a mean-field microkinetic model on RPBE//rev-vdW-DF2 (worse than guessing on published processes) gives thermal ALD of Ni2Si on Ni-terminated δ-Ni2Si(100) (axes b < a < c) from Ni(dmap)2, then SiH2I2 (doses: 10 Pa for 2 s then 100 Pa for 10 s, with 5 s purges, dmap: 1-dimethylamino-2-propoxide) (remark: this model missed its lab check; growth from the precursor alone may be false; the model has no sink for the precursor's carbon, so any that stays limits growth; some by-products' volatility is assumed; saturation is unsure, as dense layers rebuild the surface; no growth of Ni2Si; that may be false, as this functional puts deposition too far uphill; not yet steady) a net Ni growth per cycle (100 °C) of 0.00 atoms/nm² and a net Si growth per cycle (100 °C) of 0.0085 atoms/nm².
a mean-field microkinetic model on optB88-vdW//rev-vdW-DF2 (worse than guessing on published processes) predicts that the thermal ALD recipe for NiSi with the nickel precursor [Ni(Cp)(NO)] dosed before the co-reactant SiH3Cl on (111)-oriented, Ni/Si-terminated NiSi (doses: 10 Pa for 2 s then 100 Pa for 10 s, with 5 s purges) (remark: this model missed its lab check; the model has no sink for the precursor's carbon, so any that stays limits growth; some by-products' volatility is assumed; saturation is unsure, as dense layers rebuild the surface; no growth of NiSi, with solid Si3N4 favoured; that may be false, as this functional puts deposition too far uphill) has a net Ni growth per cycle (100 °C) of 0.00 atoms/nm² and a net Si growth per cycle (100 °C) of 0.00 atoms/nm².